First-principles data

| crystal | symmetry | method | result |
|---|---|---|---|
| As2Bi2Pd7Sb | #139 | DFT-r2SCAN | spectral extent of optical hyperbolicity 0.16 eV; average interband ε₂ between 800 and 2500 nm 44 |
| CaYAgIn | F-43m | DFT-r2SCAN | average volume of calcium atoms by Bader partitioning 14.5 Å³; average volume of yttrium atoms by Bader partitioning 18.7 Å³; average volume of silver atoms by Bader partitioning 32.0 Å³; average volume of indium atoms by Bader partitioning 38.1 Å³ |